Simulation summary

## CsKSn2Sb2 (space group P3m1)
r²SCAN+rVV10 results
shortest Sn–Sb bond length: 2.91 angstrom
shortest K–Sb bond length: 3.53 angstrom
shortest Cs–Sb bond length: 3.77 angstrom

## Rb3NaV2O7 (space group C2/m)
r2SCAN results
shortest V–O bond length: 1.68 angstrom
shortest Na–O bond length: 2.37 angstrom
shortest Rb–O bond length: 2.87 angstrom

## RbLiIn2I8 (space group P-3)
r²SCAN+rVV10 results
E_f: -0.9 eV/atom

## MoPd4Pt (space group P2/m)
r2SCAN results
L*: 88
CIELAB a* (+ red, − green): 0.00
b*: 2
chroma (C*_ab): 2

## NaTlB2Br8 (space group R-3)
r²SCAN+rVV10 results
valence-band separation E_v1 − E_v2: 0.00 eV

## La3FeAl3Ge2 (space group P-62m)
r2SCAN results
ρ: 5.73 g/cm3

## Ce4GaSbS9 (space group Aea2)
r2SCAN results
magnetization M: 0.3 μ_B/atom

## CsBi2CuS4 (space group Cmc21)
r²SCAN+rVV10 results
electric field gradient V_zz at Cs: -5.48 ×10²¹ V/m²
electric field gradient asymmetry η at the cesium nucleus: 0.79
absolute value of the nuclear quadrupole coupling constant of cesium: 0.455 MHz
position of the highest-frequency peak in the cesium NQR spectrum: 0.091 MHz
electric field gradient V_zz at Cu: 6.60 ×10²¹ V/m²
electric field gradient asymmetry η at the copper nucleus: 0.73